First-principles data

Calculations on the reaction O-H* + O-AlMe(OiPr)* → (O)2Al(OiPr)* + CH4 (later ligand exchange; following O-H* + AlMe2(OiPr) → O-AlMe(OiPr)* + CH4; the grafted Al is bonded to one O and one OH of the surface) on hydroxylated m-HfO2(-111) (2.3 terminal OH nm⁻², 2.3 bridging OH nm⁻²) (1.31 nm² surface cell) with transition-state theory on rev-vdW-DF2//r2SCAN+rVV10 (remark: r2SCAN+rVV10 missed its lab check on barriers) yield a log10 of the rate coefficient for crossing the barrier, in s⁻¹, at 100 °C of -8.0, a log10 of the rate coefficient for crossing the barrier, in s⁻¹, at 200 °C of -3.5, a log10 of the rate coefficient for crossing the barrier, in s⁻¹, at 300 °C of -0.6 and a log10 of the rate coefficient for crossing the barrier, in s⁻¹, at 400 °C of 1.4. With DFT-r2SCAN, we obtain for La on Zr's site next to N on O's site in monoclinic ZrO2 (P21/c) (charge 0, at a 4-fold site of O, C1 symmetry, local vibrational mode: the only one, mainly a stretch of O-N) (remark: its lab check passed, but had no case like this; may lie within the host's longitudinal optical band) a vibrational frequency in the harmonic approximation of 830 cm^-1 and a ν̃_harm (¹⁴N → ¹⁵N at the defect's N) of 816 cm^-1.